Calculations on InGaAl2O6 in Cm, #8 (+1% [001] uniaxial strain) with PET-OMat-S (machine-learned potential) (remark: doubtful: it relaxed to a cell whose proportions differ from the given one's by over 8%) yield a volume of 11 Å³ per atom.